We ran r²SCAN on BiSc3(BO3)4 [No. 155] and found that its size of the Sc NMR quadrupolar coupling CQ is 9.56 MHz and its maximum scandium nuclear quadrupole resonance (NQR) frequency is 2.05 MHz.
When AgAlSiSe4 [I-4] is calculated with r2SCAN + SOC, the valence-band spin-splitting energy is 30 meV and the CB spin splitting is 0.00 meV.
We ran r²SCAN on Ta2CuAu [No. 99] and found that its DOS at the Fermi level (SOC included) is 0.69 per eV per atom.
We ran r2SCAN+rVV10 shifted to the HSE06 gap on C12H15ClFN [No. 4] and found that its photon energy at which the direct absorption coefficient reaches 1 μm⁻¹ is 5.28 eV, its calculated absorption onset energy minus bandgap is 0.16 eV, its photon energy at which the direct absorption coefficient reaches 10 μm⁻¹ is 5.31 eV, its absorption coefficient at 589 nm from direct transitions is 0.00 per μm and its ideal PCE at 0.5 μm absorber thickness (direct transitions only) is 0.0 %.